Within DFT-LDA, Mg$_{6}$SiSn$_{2}$(001) surface (Immm) (21.0-Å-thick slab) is found to have a calculated E$_{gap}$ of 0.00 eV.
ZnCu$_{4}$(110) surface (I4/m) (8.2-Å-thick slab) was studied in GGA-PBEsol, where its D(E) averaged from about 0.2 eV below to about 0.2 eV above E$_{F}$ equals 0.325 states/eV per atom.
A two-dimensional structure of ordered InSe$_{0.5}$S$_{0.5}$ (Cm) (number of layers: 1) was studied in PBE0@PBE, where its calculated lowest direct band-gap energy E$_{dir}$ equals 3.222 eV.
Within GGA-PBEsol, β-NaFeO2-type InLiSe$_{2}$(010) surface (4.2-Å-thick slab) is found to have a surface formation energy of 0.38 J/m².
ordered Sn$_{0.25}$Si$_{0.25}$Ge$_{0.5}$(11$\bar{2}$0) surface (R3m) (H-terminated 6.2 Å slab) was studied in GGA-PBE, where its electron affinity equals 3.41 eV.
PtSnSe$_{4}$ (P2/m) was studied in PBE+D3(BJ), where its average interlayer distance d equals 5.346 Å.
ordered AlP$_{0.6}$Sb$_{0.4}$ (Cm) was studied in GGA-PBEsol (remark: doubtful), where its m$_{e}$* equals 0.34 mₑ.
The (110) surface of Cs2GeF6 (Fm-3m) (9.7 Å film) was studied in MS2, where its E$_{vac}$ − E$_{VBM}$ equals 8.26 eV.
Within PBE+D3, the (11-20) surface of InAlPAs (P3m1) (8.1 Å film) is found to have an electron affinity of 3.91 eV.
ordered Ga$_{0.75}$Al$_{0.25}$As$_{0.5}$Sb$_{0.5}$ (P3m1) was studied in GGA-PBEsol, where its D(E) averaged from about 0.4 eV below to about 0.4 eV above E$_{F}$ equals 0.048 states/eV per atom.
Sn$_{2}$GeSeTe$_{2}$(11$\bar{2}$0) surface (P3m1) (6.4-Å-thick slab) was studied in GGA-PBEsol, where its calculated E$_{gap}$ equals 0.32 eV.
Within GGA-PBEsol, ordered Cd$_{0.75}$Zn$_{0.25}$Te$_{0.5}$Se$_{0.5}$ (Amm2) is found to have a m$_{e}$* of 0.05 mₑ.